First-principles data

Formula & Case & Theory & Pull-back force on Pt at 22.17 fs [eV/Å] & Pull-back force on Pt at 41.23 fs [eV/Å] & Pull-back force on Pt at 67.28 fs [eV/Å] & Pull-back force on Pt at 98.28 fs [eV/Å] & Pull-back force on Pt at 128.06 fs [eV/Å] & Pull-back force on Pt at 176.06 fs [eV/Å] \\
\hline
bare Pt(110) surface & recoil ejection of Pt from the surface, 0.87 nm² cell at 0 K, one run after an energy transfer of 6.973 eV knocks the outermost Pt outward along the normal, initially 7 Pt–Pt bonds to the surface & r2SCAN molecular dynamics & 2.36 & 2.71 & 2.45 & 1.94 & 1.57 & 1.19 \\